r2SCAN with HSE06 band edges predicts that Cl on Se's site in BiCoSe in P213 (in the growth that favours it most) has a formation energy (charge +1, Fermi level at VBM) of 0.60 eV and a formation energy (charge 0, Fermi level at VBM) of 1.39 eV.